DFT (r2SCAN) run on δ-Pd2Al3(10-10) surface (P-3m1), outermost layer Al, subsurface PdAl and, on the other side, outermost layer PdAl, subsurface PdAl finished: γ_avg = 1.57 J/m², azimuthally averaged mean surface stress (tensile > 0) = 0.4 N/m
DFT (r2SCAN) run on HfTaSn(110) surface (I4/mmm), outermost layer a half-occupied layer of Ta, subsurface HfSn finished: E_vac − EF = 3.9 eV
DFT (r2SCAN) run on alpha-quartz SiO2, C(Si)–Sn(Si) pair (remark: the host may rearrange around C_Si–Sn_Si(-1)) finished: acceptor level (0/-) above Ev = 4.82 eV
DD-RSH-CAM run on SrBe2N2 (I4/mcm), N(i) finished: donor level (+/0) above Ev = 1.38 eV, donor level (+/0) below Ec = 2.46 eV, acceptor level (0/-) above Ev = 2.13 eV, acceptor level (0/-) below Ec = 1.71 eV
hybrid DFT (HSE06) run on BeCN2(110) surface (I-42d), outermost layer N, subsurface BeC, from the bulk band edges finished: conduction band minimum below the vacuum level = 1.8 eV
hybrid DFT (HSE06) run on Ba3Fe2O6(001) surface (I4/mmm), outermost layer O, subsurface Ba, from the bulk band edges finished: ionization energy = 4.3 eV
r2SCAN+rVV10 run on MoxW1−xSe2 (x = 0.361) (P63/mmc), random substitutional alloy finished: cell volume per atom = 21 Å³/atom
hybrid DFT (HSE06) run on Mg2Sn3O8 (P63mc), (11-20) surface, ending in O over half a plane of Sn2O2 and Mg2SnO4, from the bulk band edges finished: conduction band minimum below the vacuum level = 3.8 eV
r2SCAN+rVV10 with HSE06 band edges run on 2H β-GaSe, I(Se) finished: emission FWHM at room temperature for hole capture in charge state 0 = 0.46 eV
DFT (r2SCAN) run on Sc2O (I41/amd), V(Sc)×, Sc-rich finished: defect formation enthalpy ΔHf = 1.8 eV
DFT (r2SCAN) run on CsYP2O7(010) surface (P21/c), outermost layer O, subsurface O finished: position of filled surface states above the valence band edge = 0.63 eV, surface LUMO depth below the bulk conduction band minimum = 0.72 eV, direction-averaged surface stress (tensile positive) = 0.3 N/m
r2SCAN with HSE06 band edges run on TiSi2O6 (C2/c), P(Si) finished: no. of unpaired e⁻ (charge +1) = 0.00, no. of unpaired e⁻ (charge 0) = 1